{"formula": "monoclinic H2Li2OS", "sg": "Pm", "xc": "GGA-PBEsol", "average distance from the Li site to its first coordination shell [Å]": 2.508}